Calculations on an ordered monolayer of the silanetriol C10H7F17O3Si (O-H* + R-Si(OH)3 → O-Si(OH)2R* + H2O, R = 1H,1H,2H,2H-perfluorodecyl) on α-cristobalite SiO2(101) with 4.9 Q³ silanols per nm² (2.45 molecules per nm², 1 per cell) with BEEF-vdW on rev-vdW-DF2 geometries (remark: not checked against measurements; the silanes aren't cross-linked) yield an energy of reaction per attached molecule starting from the unfunctionalised substrate and the gas (negative if downhill) of -1.41 eV.
Calculations on an ordered monolayer of the thiol C10H5F17S (R-SH → RS* + ½ H2, R = 1H,1H,2H,2H-perfluorodecyl) on clean Ru(0001) (2.27 molecules per nm², 1 per cell) with rev-vdW-DF2 (remark: not checked against measurements) yield an energy of reaction per attached molecule starting from the unfunctionalised substrate and the gas (negative if downhill) of -2.81 eV, a ΔE_rxn per unit area (vs uncoated surface + gas, negative if exothermic) of -6.4 eV/nm² and a surface work function prior to functionalisation of 5.34 eV.
Calculations on an ordered monolayer of the thiol C18H38S (R-SH → RS* + ½ H2, R = octadecyl) on clean Mo(110) (4.77 molecules per nm², 1 per cell) with rev-vdW-DF2 (remark: not checked against measurements) yield an energy of reaction per attached molecule starting from the unfunctionalised substrate and the gas (negative if downhill) of -3.91 eV, a ΔE_rxn per unit area (vs uncoated surface + gas, negative if exothermic) of -18.6 eV/nm² and a surface work function prior to functionalisation of 4.82 eV.
With optB88-vdW on rev-vdW-DF2 geometries, we obtain for an ordered monolayer of the phosphonic acid C4H11O3P (R-PO(OH)2 → RPO3* + H2, R = butyl) on clean Cu(100) (4.51 molecules per nm², 2 per cell) (remark: not checked against measurements) an energy of reaction per attached molecule starting from the unfunctionalised substrate and the gas (negative if downhill) of -1.51 eV.
Calculations on an ordered monolayer of the phosphonic acid C6H6F9O3P (R-PO(OH)2 → RPO3H* + H*, R = 1H,1H,2H,2H-perfluorohexyl, H* on a surface anion) on clean (111) facet of Cu2O (2.15 molecules per nm², 2 per cell) with rev-vdW-DF2 (remark: not checked against measurements; a non-stoichiometric surface may be more stable; a proton has passed between the heads, so the equation gives their average form; includes a rearrangement of the surface) yield an energy of reaction per attached molecule starting from the unfunctionalised substrate and the gas (negative if downhill) of -2.72 eV and a ΔE_rxn per unit area (vs uncoated surface + gas, negative if exothermic) of -5.9 eV/nm².
With BEEF-vdW on rev-vdW-DF2 geometries, we obtain for an ordered monolayer of the phosphonic acid C12H27O3P (R-PO(OH)2 → RPO3H* + H*, R = dodecyl, H* on a surface anion) on bare rutile TiO2(110) (5.23 molecules per nm², 2 per cell) (remark: not checked against measurements; sensitive to the slab's thickness; not every molecule is bonded to the surface; protons moved, so the layer isn't quite the equation's product) an energy of reaction per attached molecule starting from the unfunctionalised substrate and the gas (negative if downhill) of -1.95 eV.
With BEEF-vdW on rev-vdW-DF2 geometries, we obtain for an ordered monolayer of the alcohol C18H38O (R-OH → RO* + H*, R = octadecyl, H* on a surface anion) on clean (001) surface of monoclinic HfO2 (2.53 molecules per nm², 2 per cell) (remark: not checked against measurements) an energy of reaction per attached molecule starting from the unfunctionalised substrate and the gas (negative if downhill) of -2.73 eV.
Calculations on an ordered monolayer of the phosphonic acid C11H25O3P (R-PO(OH)2 → RPO3H* + ½ H2, R = undecyl) on clean Co(0001) (3.17 molecules per nm², 1 per cell) with r²SCAN+rVV10 on rev-vdW-DF2 geometries (remark: not checked against measurements) yield an energy of reaction per attached molecule starting from the unfunctionalised substrate and the gas (negative if downhill) of -2.60 eV and a surface work function prior to functionalisation of 5.11 eV.
Calculations on an ordered monolayer of the amine C6H7N (R-NH2 → RNH2*, R = phenyl) on clean (100) facet of TiN (3.2 molecules per nm², 2 per cell) with r²SCAN+rVV10 on rev-vdW-DF2 geometries (remark: not checked against measurements) yield an energy of reaction per attached molecule starting from the unfunctionalised substrate and the gas (negative if downhill) of -1.33 eV and a surface work function prior to functionalisation of 2.79 eV.
Calculations on an ordered monolayer of the amine C6H7N (R-NH2 → RNH2*, R = phenyl) on clean W(110) (4.72 molecules per nm², 2 per cell) with optB88-vdW on rev-vdW-DF2 geometries (remark: not checked against measurements) yield an energy of reaction per attached molecule starting from the unfunctionalised substrate and the gas (negative if downhill) of -1.20 eV.
Calculations on an ordered monolayer of the carboxylic acid C5H10O2 (R-COOH → RCOO* + ½ H2, R = butyl) on clean Au(111) (3.92 molecules per nm², 2 per cell) with BEEF-vdW on rev-vdW-DF2 geometries (remark: not checked against measurements; without the herringbone reconstruction) yield an energy of reaction per attached molecule starting from the unfunctionalised substrate and the gas (negative if downhill) of 0.35 eV and a surface work function prior to functionalisation of 5.39 eV.
Calculations on an ordered monolayer of the phosphonic acid C12H27O3P (R-PO(OH)2 → RPO3H* + H*, R = dodecyl, H* on a surface anion) on adsorbate-free α-Al2O3(0001) (5.11 molecules per nm², 1 per cell) with r²SCAN+rVV10 on rev-vdW-DF2 geometries (remark: not checked against measurements; protons moved, so the layer isn't quite the equation's product; includes a rearrangement of the surface) yield an energy of reaction per attached molecule starting from the unfunctionalised substrate and the gas (negative if downhill) of -4.62 eV.